Within r2SCAN+rVV10, the reaction O-WCl4* + AlHMe2 → O-WHCl3* + AlMe2Cl (ligand swap with a co-reactant; following O-H* + WCl5 → O-WCl4* + HCl; the grafted W is bonded to one O and one OH of the surface) on α-cristobalite SiO2(101) with 4.9 single silanols per nm² (1.63 nm² cell) (remark: not checked against measurements) is found to have a pre-reaction adsorption energy, negative when bound of -1.69 eV, an energy of reaction between isolated reactants and isolated products of -0.66 eV, a reaction energy from separated reactants to separated products, best site found of -0.72 eV, a pre-desorption reaction energy, from separated reactants to adsorbed products of -1.81 eV and a desorption energy of the gaseous product of 1.15 eV.
The reaction Si-H* + SiMe3(NMe2) → Si-SiMe3* + HNMe2 (ligand exchange on a hydrogen-ended surface) on H-terminated Si0.5Ge0.5(100)-(2×1) with one H per dimer atom (1.22 nm² cell) was studied in ωB97M-V//r2SCAN+rVV10 with a CCSD(T) cluster correction (remark: not checked against measurements; one random arrangement of the alloy), where its pre-reaction adsorption energy, negative when bound equals -0.52 eV, its energy of reaction between isolated reactants and isolated products equals 0.05 eV, its pre-desorption reaction energy, from separated reactants to adsorbed products equals -0.31 eV and its desorption energy of the gaseous product equals 0.36 eV.
The reaction SiH3CH3(g) → SiH2CH3* + H* (dissociative adsorption) at neighbouring atoms of two dimers in one row (bare Si and bare Si) on otherwise hydrogen-terminated Si(001) 2x1 surface (2.36 nm² cell) was studied in r2SCAN+rVV10 (remark: not checked against measurements), where its pre-reaction adsorption energy, negative when bound equals -0.30 eV and its reaction energy with the separated reactants as the zero of energy, to the product equals -2.49 eV.
Within rev-vdW-DF2//r2SCAN+rVV10, the reaction SiHCl3(g) → SiHCl2* + Cl* (dissociative adsorption) at the two atoms of one dimer (bare Ge and bare Ge) on otherwise chlorine-terminated Ge(001) 2x1 surface (2.56 nm² cell) (remark: not checked against measurements) is found to have a pre-reaction adsorption energy, negative when bound of -0.62 eV and a reaction energy with the separated reactants as the zero of energy, to the product of -0.96 eV.
Within r2SCAN+rVV10, the ligand transfer F* + SnCl4 → Cl* + SnFCl3, which hands Cl to a top Al atom (originally bonded to 5 F) on fivefold-coordinated site on the α-AlF3 (01-12) surface (1.92 nm² cell) (remark: not checked against measurements) is found to have a binding energy of the reactant on the surface before reaction (negative if bound) of -1.50 eV.
Within r2SCAN+rVV10, the etch step *HfCl + HCl(g) → *HfCl-Cl + H (on 1 O) (HCl splitting its H-Cl bond; once the site has reacted with 1 HCl) on clean m-HfO2(-111) (1.31 nm² cell) (remark: not checked against measurements) is found to have a binding energy of the reactant on the surface before reaction (negative if bound) of -0.80 eV.
The reaction SiF4(g) → SiF3* + F* (dissociative adsorption; SiF3 goes to the C atom and F to the Si atom) at two bonded surface atoms (bare Si and bare C) on otherwise H-covered 4H-SiC(11-20) (1.07 nm² cell) was studied in rev-vdW-DF2//r2SCAN+rVV10 (remark: not checked against measurements), where its pre-reaction adsorption energy, negative when bound equals -0.28 eV and its reaction energy with the separated reactants as the zero of energy, to the product equals -2.51 eV.
Within r2SCAN+rVV10, the reaction N-AlEt2* + NH3 → N-AlEt(NH2)* + C2H6 (co-reactant's ligand exchange; following N-H* + AlEt3 → N-AlEt2* + C2H6; the grafted Al is bonded to one N and one NH2 of the surface) on AlN(10-10), outermost Al atoms each bonded to one NH2, outermost N atoms each bonded to one H (0.93 nm² cell) (remark: not checked against measurements) is found to have a pre-reaction adsorption energy, negative when bound of -0.43 eV, an energy of reaction between isolated reactants and isolated products of -0.70 eV, a reaction energy from separated reactants to separated products, best site found of -1.29 eV, a pre-desorption reaction energy, from separated reactants to adsorbed products of -1.00 eV and a desorption energy of the gaseous product of 0.30 eV.
Within HSE06-D3(BJ)//r2SCAN+rVV10 with a CCSD(T) cluster correction, the etch step (*N)2(*NH)Si(OH) + HF(g) → (*N)2SiF(OH)···*NH2 (HF adding across the Si-N back bond (to *NH)) on β-Si3N4(0001) with surface group densities of 6.0 nm⁻² for NH2 and 6.0 nm⁻² for NH (1.50 nm² cell) (remark: not checked against measurements) is found to have an initial-state adsorption energy Ead (negative for binding) of -0.62 eV and a product energy minus the sum of the isolated reactant energies of 0.54 eV.
The reaction CH3(g) + H* → CH4(g) (abstraction by a radical) at a surface C atom on H-covered diamond(111) (0.88 nm² cell) was studied in RPBE//r2SCAN+rVV10 (remark: not checked against measurements), where its pre-reaction adsorption energy, negative when bound equals 0.05 eV, its energy of reaction between isolated reactants and isolated products equals -0.44 eV, its pre-desorption reaction energy, from separated reactants to adsorbed products equals -0.37 eV and its desorption energy of the gaseous product equals -0.07 eV.
The ligand transfer O* + SiF4 → O-SiF3* + F*, which hands F to a top Mo atom (originally bonded to 6 O) on bare alpha-MoO3(010) (1.29 nm² cell) was studied in r2SCAN+rVV10 (remark: not checked against measurements; the slab may be too thin), where its binding energy of the reactant on the surface before reaction (negative if bound) equals -0.32 eV and its reaction energy with the separated reactants as the zero of energy equals 0.49 eV.